Calculated properties

Formula & Symmetry & Theory & Result \\
\hline
LiBiTe2 & P4mm, tetragonal & r²SCAN+D4 & crystal density 6.34 g cm⁻³ \\
ZrAuAl & Pnma, orthorhombic & r2SCAN & crystal density 9.44 g cm⁻³; ΔE vs. competing phases -21 meV atom⁻¹; energy of cohesion 4.92 eV atom⁻¹; Fermi-level density of states 0.44 per eV per atom \\
cesium tetrathiotungstate (Cs2WS4) & P3m1, trigonal & r²SCAN+rVV10 & crystal density 3.72 g cm⁻³; ΔE vs. competing phases 107 meV atom⁻¹; energy of cohesion 4.29 eV atom⁻¹ \\
Sr3AsP & R-3 & optB88-vdW & crystal density 3.44 g cm⁻³ \\